V_O + N near the interface of a-Al2O3 on bixbyite In2O3(001), distance to interface 1: 2.4 Å, bixbyite In2O3 side
functional: DFT-r2SCAN
remark: one site in one model; a metastable level in HSE06; the same calculation in HSE06 missed its lab check
ε(+3/+2) relative to the valence band maximum of bixbyite In2O3: 0.84 eV
ε(+2/+1) relative to the valence band maximum of bixbyite In2O3: 0.93 eV
ε(+1/0) relative to the valence band maximum of bixbyite In2O3: 0.42 eV